Calculated properties

## adsorbed C2H4 on the (111) surface of rhodium, A = 1.01 nm²
rev-vdW-DF2 results
mean adsorption energy (per adsorbate, negative for favorable adsorption) at a surface density of 1.0 nm⁻²: -1.26 eV
mean adsorption energy (per adsorbate, negative for favorable adsorption) at a surface density of 2.0 nm⁻²: -1.23 eV
mean adsorption energy (per adsorbate, negative for favorable adsorption) at a surface density of 3.0 nm⁻²: -1.20 eV
mean adsorption energy (per adsorbate, negative for favorable adsorption) at a surface density of 4.0 nm⁻²: -1.18 eV
mean adsorption energy (per adsorbate, negative for favorable adsorption) at a surface density of 5.0 nm⁻²: -1.13 eV
mean adsorption energy (per adsorbate, negative for favorable adsorption) at a surface density of 6.0 nm⁻²: -0.99 eV

## polar orthorhombic (space group No. 29) HfO2 co-substituted with Gd (6.25% of cation sites) and Ti (3.12% of cation sites) plus compensating O-site vacancies (1.56% of O sites), σ = 0, single SQS configuration, Hf29Gd2TiO63
LDA results
remark: not checked against measurements
Hill bulk modulus, B_H: 231 GPa
polycrystalline shear modulus in the Hill approximation: 107 GPa